First-principles data

Crystal & Symmetry & Case & Method & Result \\
\hline
Mo$_2$Ta & P4/mmm & neutral point defect V$_\text{Mo}$ (next to 10 Mo and 4 Ta), 24-site supercell & r²SCAN & mean radial displacement of the defect's first coordination shell (positive outward) -0.017 Å; maximum host-atom displacement Δr$_{max}$ 0.061 Å \\
1T-TiTe2 & P-3m1 & Au substituting for Ti, 1 in 9 & r2SCAN+rVV10 & N(E) within ~0.4 eV of E$_F$ 0.482 states/eV per atom \\
Au9Cu & P2/m & - & r²SCAN & formation energy per atom 0.0 eV/atom \\
GaIr$_2$Ta(100) slab & I4/mmm & t$_{film}$ = 6.0 Å & r²SCAN & work function Φ 4.9 eV \\
TaRuRhGa & I-4m2 & (100) surface, 10.3 Å film & r2SCAN+SOC & N(E) within ~0.2 eV of E$_F$ 0.625 states/eV per atom \\
AlGa$_2$BN$_4$ & P$\bar{4}$2m & neutral point defect V$_\text{Ga}$, 32-site supercell & HSE & computed widest DOS gap near the Fermi level E$_F$ 1.950 eV; net magnetic moment of the simulation cell (spin only) 3 Bohr magnetons; maximum local spin moment 0.465 Bohr magnetons \\
Al$_5$Ag$_2$Sr & Immm & neutral point defect V$_\text{Al}$ (2-fold site), 32-site supercell, all Δμ = 0 relative to the elemental phases & r2SCAN+SOC & E$_{form}$ 0.8 eV \\
Fe$_2$Mg(10$\bar{1}$0) slab & P6$_3$/mmc & t$_{film}$ = 12.4 Å & r2SCAN+rVV10 & net spin moment 1.7 μ_B/atom \\
Ni$_2$Zr$_2$Sc & P4/mbm & - & r2SCAN+rVV10 & formation energy per atom -0.4 eV/atom \\
Sc$_2$GeS & R$\bar{3}$m & point defect Cl$_\text{S}$, 1-in-7 replacement & r²SCAN & ΔE$_{sub}$ 0.8 eV \\
Cu2ZnSnS4 & I-4 & Si substituting for Sn, 20% Si & r²SCAN & computed widest DOS gap near the Fermi level E$_F$ 0.659 eV; computed electronic gap between occupied and empty levels 0.659 eV \\
GaNi$_2$La$_2$ & C2/c & point defect Zn$_\text{Ga}$, 1-in-6 replacement & r²SCAN & ΔE$_{sub}$ 0.7 eV \\